Simulation summary

Task: estimate the transition-state theory on HSE06-D3(BJ)//r2SCAN+rVV10 with a ωB97M-V cluster correction result for the reaction O-BEt2* + NH3 → O-BEt(NH2)* + C2H6 (co-reactant's ligand exchange; following O-H* + BEt3 → O-BEt2* + C2H6; the grafted B is bonded to one O of the surface) on α-cristobalite SiO2(101) with 4.9 single silanols per nm² (1.63 nm² cell) (remark: r2SCAN+rVV10 missed its lab check on barriers).
Answer: common logarithm of the reaction rate in s⁻¹ per open site under 1 Torr of reactant gas at 100 °C -9.6, common logarithm of the reaction rate in s⁻¹ per open site under 1 Torr of reactant gas at 200 °C -7.3, common logarithm of the reaction rate in s⁻¹ per open site under 1 Torr of reactant gas at 300 °C -5.9, common logarithm of the reaction rate in s⁻¹ per open site under 1 Torr of reactant gas at 400 °C -4.8, log10 k for the surface reaction of the adsorbed reactant (k in s⁻¹, 100 °C) -8.8 and log10 k for the surface reaction of the adsorbed reactant (k in s⁻¹, 200 °C) -4.4